{"formula": "Hf1 Ru1 Ti2", "sg": "Immm", "xc": "r2SCAN", "bulk modulus [GPa]": 150}
{"formula": "Ag1 F8 Hg2 Y1", "sg": "I422", "xc": "r2SCAN", "average QTAIM charge of Ag [e]": 0.82, "average QTAIM charge of Y [e]": 2.42, "average QTAIM charge of Hg [e]": 1.37, "average QTAIM charge of F [e]": -0.75}